Calculated properties

Q: What does hybrid DFT (HSE06) give for HgP2 (P63/mmc)?
A: The calculated band gap with SOC is 0.28 eV.

Q: What does hybrid DFT (HSE06) give for K3PmBi2Se6 (C2/m) (remark: 4f levels left out)?
A: The calculated band gap with SOC is 1.98 eV and the calculated E_g^dir (with SOC) is 2.06 eV.

Task: estimate the r2SCAN+rVV10 result for Na2MgPuCl8 (P2/m).
Answer: calculated band gap with SOC 1.01 eV

Task: estimate the DFT (r2SCAN) result for RbAgIrF6 (C2).
Answer: calculated band gap with SOC 0.74 eV

Task: estimate the DFT (r2SCAN) result for BaNpTaO6 (P-31c).
Answer: calculated band gap with SOC 0.57 eV

As measured, PtSe2 (1T, P-3m1) has a band gap of 0.62 eV (film, bilayer, scanning tunneling spectroscopy).
Task: estimate the GW (G₀W₀@HSE06) result for PtSe2 (R-3m).
Answer: calculated band gap with SOC 0.53 eV

Q: What does r2SCAN+rVV10 give for Rb3PaNp3S8 (R-3m)?
A: The calculated band gap with SOC is 0.14 eV.

Q: What does hybrid DFT (HSE06) give for K3Tm2BiSe6 (C2/m) (remark: 4f levels left out)?
A: The calculated band gap with SOC is 2.75 eV and the calculated E_g^dir (with SOC) is 2.75 eV.

Task: estimate the hybrid DFT (HSE06) result for CsTl2TmCl6 (R3) (remark: 4f levels left out).
Answer: calculated band gap with SOC 4.84 eV and calculated E_g^dir (with SOC) 4.97 eV

Task: estimate the DFT (r2SCAN) result for LaNpO2Cl2 (P4mm).
Answer: calculated band gap with SOC 1.03 eV

Task: estimate the DFT (r2SCAN) result for Ca2SnIrO6 (P21/c).
Answer: calculated band gap with SOC 0.42 eV

Q: What does hybrid DFT (HSE06) give for K3Tb2BiTe6 (C2/m) (remark: 4f levels left out)?
A: The calculated band gap with SOC is 1.93 eV and the calculated E_g^dir (with SOC) is 1.95 eV.

Task: estimate the DFT (r2SCAN) result for NaIrF5 (C2/c).
Answer: calculated band gap with SOC 0.79 eV

Task: estimate the GW (G₀W₀@r2SCAN) result for MgZn7O8 (Cm).
Answer: calculated band gap with SOC 3.51 eV

Task: estimate the hybrid DFT (HSE06) result for Na2PmBiS4 (P2/m) (remark: 4f levels left out).
Answer: calculated band gap with SOC 2.15 eV and calculated E_g^dir (with SOC) 2.36 eV

Task: estimate the r2SCAN+rVV10 result for K4NpPu3S8 (R-3m).
Answer: calculated band gap with SOC 0.51 eV